Crystal & Symmetry & Theory & ω$_p$ [eV] & rms band velocity at the Fermi level [×10⁵ m/s] & ρλ [×10⁻¹⁶ Ω m²] & Minimum unscreened plasma frequency [eV] & Maximum Drude plasma frequency [eV] & ρλ product along the best axis [×10⁻¹⁶ Ω m²] \\
\hline
orthorhombic Al$_6$Cu$_6$La & Immm & r²SCAN & 5.18 & 7.97 & 15.2 & 4.67 & 6.00 & 11.2 \\